Simulation summary

With GGA-PBE, we obtain for the (010) surface of Ga8 Pt1 Zn1 (C222, no. 21) (5.8 Å film) a surface energy γ of 0.58 J m-2.